| Formula | Symmetry | Theory | Compression modulus [GPa] |
|---|---|---|---|
| monoclinic Al₂IrSi₂ | C2/m, no. 12 | r2SCAN | 149 |
| trigonal Ni₂CaLiGe₂ | P3̄m1, no. 164 | r2SCAN | 80 |
| LaCoNiAs2 | I-4m2 | r2SCAN | 100 |
| triclinic K₄U₅O₂₁Te₂ | P1̄, no. 2 | r2SCAN | 36 |